crystal; space group; system; method; remark; result
elpasolite Rb2KBiF6; -; holes in the valence band; r2SCAN + spin-orbit coupling; -; "thermoelectric power (TEP) at 900 K with doping of 1e+18 per cubic centimetre 787 uV/K; thermoelectric power (TEP) at 900 K with doping of 1e+19 per cubic centimetre 588 uV/K; thermoelectric power (TEP) at 900 K with doping of 1e+20 per cubic centimetre 389 uV/K; thermoelectric power (TEP) at 900 K with doping of 1e+21 per cubic centimetre 186 uV/K"
ordered Sc0.25Ga0.75N; Cm, no. 8; holes in the valence band; r2SCAN + spin-orbit coupling; -; "thermoelectric power (TEP) at 900 K with doping of 1e+18 per cubic centimetre 808 uV/K; thermoelectric power (TEP) at 900 K with doping of 1e+19 per cubic centimetre 609 uV/K; thermoelectric power (TEP) at 900 K with doping of 1e+20 per cubic centimetre 411 uV/K; thermoelectric power (TEP) at 900 K with doping of 1e+21 per cubic centimetre 218 uV/K"
Sr4PdO6; R-3c, no. 167; holes in the valence band; r2SCAN + spin-orbit coupling; -; "thermoelectric power (TEP) at 900 K with doping of 1e+18 per cubic centimetre 796 uV/K; thermoelectric power (TEP) at 900 K with doping of 1e+19 per cubic centimetre 598 uV/K; thermoelectric power (TEP) at 900 K with doping of 1e+20 per cubic centimetre 401 uV/K; thermoelectric power (TEP) at 900 K with doping of 1e+21 per cubic centimetre 212 uV/K"
zincblende aluminum nitride; -; electron transport; HSE06 + spin-orbit coupling; -; "thermoelectric power (TEP) at 900 K with doping of 1e+18 per cubic centimetre -603 uV/K; thermoelectric power (TEP) at 900 K with doping of 1e+19 per cubic centimetre -406 uV/K; thermoelectric power (TEP) at 900 K with doping of 1e+20 per cubic centimetre -215 uV/K; thermoelectric power (TEP) at 900 K with doping of 1e+21 per cubic centimetre -70 uV/K"
cesium magnesium iodide (CsMgI3); P6_3/mmc, no. 194; holes in the valence band; HSE06 + spin-orbit coupling; -; "thermoelectric power (TEP) at 900 K with doping of 1e+18 per cubic centimetre 775 uV/K; thermoelectric power (TEP) at 900 K with doping of 1e+19 per cubic centimetre 577 uV/K; thermoelectric power (TEP) at 900 K with doping of 1e+20 per cubic centimetre 380 uV/K; thermoelectric power (TEP) at 900 K with doping of 1e+21 per cubic centimetre 192 uV/K"
ordered BeTe0.5S0.5; I-42d, no. 122; holes in the valence band; r2SCAN + spin-orbit coupling; -; "thermoelectric power (TEP) at 900 K with doping of 1e+18 per cubic centimetre 698 uV/K; thermoelectric power (TEP) at 900 K with doping of 1e+19 per cubic centimetre 501 uV/K; thermoelectric power (TEP) at 900 K with doping of 1e+20 per cubic centimetre 311 uV/K; thermoelectric power (TEP) at 900 K with doping of 1e+21 per cubic centimetre 151 uV/K"
Ga2AlN3; Imm2, no. 44; holes in the valence band; r2SCAN + spin-orbit coupling; -; "thermoelectric power (TEP) at 900 K with doping of 1e+18 per cubic centimetre 798 uV/K; thermoelectric power (TEP) at 900 K with doping of 1e+19 per cubic centimetre 600 uV/K; thermoelectric power (TEP) at 900 K with doping of 1e+20 per cubic centimetre 402 uV/K; thermoelectric power (TEP) at 900 K with doping of 1e+21 per cubic centimetre 213 uV/K"
ordered Rb0.5Li0.5Br; Cmcm, no. 63; holes in the valence band; r2SCAN + spin-orbit coupling; -; "thermoelectric power (TEP) at 900 K with doping of 1e+18 per cubic centimetre 770 uV/K; thermoelectric power (TEP) at 900 K with doping of 1e+19 per cubic centimetre 572 uV/K; thermoelectric power (TEP) at 900 K with doping of 1e+20 per cubic centimetre 373 uV/K; thermoelectric power (TEP) at 900 K with doping of 1e+21 per cubic centimetre 175 uV/K"
CaZnSn; P63/mmc; holes; r2SCAN + spin-orbit coupling; The undoped crystal's own electrons and holes change the coefficient by 10 μV/K or more up to 10²⁰ per cm³ at 300 K, up to 10²⁰ at 600 K and up to 10²⁰ at 900 K, and the second set's often at heavier doping and lower temperature too. Those values, of which some even have their sign reversed, hang on the overlap, and on giving electrons and holes the same relaxation time. r2SCAN can close a real gap. HSE06 gives these bands no gap; "thermoelectric power (TEP) at 900 K with doping of 1e+18 per cubic centimetre -57 uV/K; thermoelectric power (TEP) at 900 K with doping of 1e+19 per cubic centimetre -56 uV/K; thermoelectric power (TEP) at 900 K with doping of 1e+20 per cubic centimetre -43 uV/K; thermoelectric power (TEP) at 900 K with doping of 1e+21 per cubic centimetre 61 uV/K"
L12 ZrPt3; Pm-3m; holes; HSE06 + spin-orbit coupling; -; "thermoelectric power (TEP) at 900 K with doping of 1e+18 per cubic centimetre -11 uV/K; thermoelectric power (TEP) at 900 K with doping of 1e+19 per cubic centimetre -10 uV/K; thermoelectric power (TEP) at 900 K with doping of 1e+20 per cubic centimetre -8 uV/K; thermoelectric power (TEP) at 900 K with doping of 1e+21 per cubic centimetre 9 uV/K"
MgCd7O8; P3m1; electrons; r2SCAN + spin-orbit coupling; The undoped crystal's own electrons and holes change the coefficient by 10 μV/K or more up to 10¹⁸ per cm³ at 600 K and up to 10¹⁹ at 900 K, and the second set's often at heavier doping and lower temperature too. Those values hang on the gap, and on giving electrons and holes the same relaxation time. r2SCAN usually makes a gap too narrow. HSE06 gives these bands a gap of 1.45 eV; "thermoelectric power (TEP) at 900 K with doping of 1e+18 per cubic centimetre -240 uV/K; thermoelectric power (TEP) at 900 K with doping of 1e+19 per cubic centimetre -201 uV/K; thermoelectric power (TEP) at 900 K with doping of 1e+20 per cubic centimetre -82 uV/K"
BiAlAsO6; P-31c, no. 163; electron transport; r2SCAN + spin-orbit coupling; The undoped crystal's own electrons and holes change the coefficient by 10 μV/K or more up to 10²¹ per cm³ at 300 K, up to 10²¹ at 600 K and up to 10²¹ at 900 K, and the second set's often at heavier doping and lower temperature too. Those values, of which some even have their sign reversed, hang on the overlap, and on giving electrons and holes the same relaxation time. r2SCAN can close a real gap. HSE06 gives these bands no gap; "thermoelectric power (TEP) at 900 K with doping of 1e+18 per cubic centimetre 12 uV/K; thermoelectric power (TEP) at 900 K with doping of 1e+19 per cubic centimetre 12 uV/K; thermoelectric power (TEP) at 900 K with doping of 1e+20 per cubic centimetre 12 uV/K; thermoelectric power (TEP) at 900 K with doping of 1e+21 per cubic centimetre 9 uV/K"
double half-Heusler Ti2Ni2InSb; -; holes in the valence band; r2SCAN + spin-orbit coupling; The undoped crystal's own electrons and holes change the coefficient by 10 μV/K or more up to 10¹⁹ per cm³ at 600 K and up to 10²⁰ at 900 K, and the second set's often at heavier doping and lower temperature too. Those values, of which some even have their sign reversed, hang on the gap, and on giving electrons and holes the same relaxation time. HSE06 gives these bands a gap of 0.60 eV; "thermoelectric power (TEP) at 900 K with doping of 1e+18 per cubic centimetre -124 uV/K; thermoelectric power (TEP) at 900 K with doping of 1e+19 per cubic centimetre -65 uV/K; thermoelectric power (TEP) at 900 K with doping of 1e+20 per cubic centimetre 286 uV/K; thermoelectric power (TEP) at 900 K with doping of 1e+21 per cubic centimetre 211 uV/K"
zirconium tungstate (ZrW2O8); P2_13, no. 198; electron transport; HSE06 + spin-orbit coupling; -; "thermoelectric power (TEP) at 900 K with doping of 1e+18 per cubic centimetre -775 uV/K; thermoelectric power (TEP) at 900 K with doping of 1e+19 per cubic centimetre -577 uV/K; thermoelectric power (TEP) at 900 K with doping of 1e+20 per cubic centimetre -378 uV/K; thermoelectric power (TEP) at 900 K with doping of 1e+21 per cubic centimetre -173 uV/K"
CaAg2SnS4; I-42m, no. 121; holes in the valence band; HSE06 + spin-orbit coupling; -; "thermoelectric power (TEP) at 900 K with doping of 1e+18 per cubic centimetre 794 uV/K; thermoelectric power (TEP) at 900 K with doping of 1e+19 per cubic centimetre 596 uV/K; thermoelectric power (TEP) at 900 K with doping of 1e+20 per cubic centimetre 399 uV/K; thermoelectric power (TEP) at 900 K with doping of 1e+21 per cubic centimetre 210 uV/K"
BeSnN2; Pna2_1, no. 33; holes in the valence band; r2SCAN + spin-orbit coupling; -; "thermoelectric power (TEP) at 900 K with doping of 1e+18 per cubic centimetre 731 uV/K; thermoelectric power (TEP) at 900 K with doping of 1e+19 per cubic centimetre 534 uV/K; thermoelectric power (TEP) at 900 K with doping of 1e+20 per cubic centimetre 341 uV/K; thermoelectric power (TEP) at 900 K with doping of 1e+21 per cubic centimetre 172 uV/K"
trirutile-type magnesium bismuthate; -; holes in the valence band; HSE06 + spin-orbit coupling; -; "thermoelectric power (TEP) at 900 K with doping of 1e+18 per cubic centimetre 654 uV/K; thermoelectric power (TEP) at 900 K with doping of 1e+19 per cubic centimetre 517 uV/K; thermoelectric power (TEP) at 900 K with doping of 1e+20 per cubic centimetre 322 uV/K; thermoelectric power (TEP) at 900 K with doping of 1e+21 per cubic centimetre 151 uV/K"
bismuth copper oxyselenide (BiCuOSe); P4/nmm, no. 129; electron transport; HSE06 + spin-orbit coupling; -; "thermoelectric power (TEP) at 900 K with doping of 1e+18 per cubic centimetre -325 uV/K; thermoelectric power (TEP) at 900 K with doping of 1e+19 per cubic centimetre -338 uV/K; thermoelectric power (TEP) at 900 K with doping of 1e+20 per cubic centimetre -186 uV/K"
CaNb2O6; Pbcn; electrons; r2SCAN + spin-orbit coupling; The electrons are so heavy that they may hop rather than move in bands, which the calculation assumes; "thermoelectric power (TEP) at 900 K with doping of 1e+18 per cubic centimetre -862 uV/K; thermoelectric power (TEP) at 900 K with doping of 1e+19 per cubic centimetre -664 uV/K; thermoelectric power (TEP) at 900 K with doping of 1e+20 per cubic centimetre -465 uV/K; thermoelectric power (TEP) at 900 K with doping of 1e+21 per cubic centimetre -265 uV/K"
ordered W0.75Mo0.25SeS; P3m1, no. 156; electron transport; HSE06 + spin-orbit coupling; -; "thermoelectric power (TEP) at 900 K with doping of 1e+18 per cubic centimetre -577 uV/K; thermoelectric power (TEP) at 900 K with doping of 1e+19 per cubic centimetre -410 uV/K; thermoelectric power (TEP) at 900 K with doping of 1e+20 per cubic centimetre -217 uV/K; thermoelectric power (TEP) at 900 K with doping of 1e+21 per cubic centimetre -90 uV/K"
Ca3(BO3)As; P6_3/mmc, no. 194; holes in the valence band; HSE06 + spin-orbit coupling; -; "thermoelectric power (TEP) at 900 K with doping of 1e+18 per cubic centimetre 819 uV/K; thermoelectric power (TEP) at 900 K with doping of 1e+19 per cubic centimetre 621 uV/K; thermoelectric power (TEP) at 900 K with doping of 1e+20 per cubic centimetre 425 uV/K; thermoelectric power (TEP) at 900 K with doping of 1e+21 per cubic centimetre 240 uV/K"
Na2Al(OH)4Cl; P4/nmm, no. 129; electron transport; r2SCAN + spin-orbit coupling; -; "thermoelectric power (TEP) at 900 K with doping of 1e+18 per cubic centimetre -538 uV/K; thermoelectric power (TEP) at 900 K with doping of 1e+19 per cubic centimetre -341 uV/K; thermoelectric power (TEP) at 900 K with doping of 1e+20 per cubic centimetre -158 uV/K"
C9H9Br2CuN2; C2/m, no. 12; electron transport; HSE06 + spin-orbit coupling; The electrons are so heavy that they may hop rather than move in bands, which the calculation assumes; "thermoelectric power (TEP) at 900 K with doping of 1e+18 per cubic centimetre -606 uV/K; thermoelectric power (TEP) at 900 K with doping of 1e+19 per cubic centimetre -572 uV/K; thermoelectric power (TEP) at 900 K with doping of 1e+20 per cubic centimetre -377 uV/K; thermoelectric power (TEP) at 900 K with doping of 1e+21 per cubic centimetre -172 uV/K"
skutterudite iridium triphosphide; -; electron transport; r2SCAN + spin-orbit coupling; The undoped crystal's own electrons and holes change the coefficient by 10 μV/K or more up to 10¹⁹ per cm³ at 600 K and up to 10²⁰ at 900 K, and the second set's often at heavier doping and lower temperature too. Those values, of which some even have their sign reversed, hang on the gap, and on giving electrons and holes the same relaxation time. r2SCAN usually makes a gap too narrow. HSE06 gives these bands a gap of 0.78 eV; "thermoelectric power (TEP) at 900 K with doping of 1e+18 per cubic centimetre 121 uV/K; thermoelectric power (TEP) at 900 K with doping of 1e+19 per cubic centimetre 20 uV/K; thermoelectric power (TEP) at 900 K with doping of 1e+20 per cubic centimetre -331 uV/K; thermoelectric power (TEP) at 900 K with doping of 1e+21 per cubic centimetre -180 uV/K"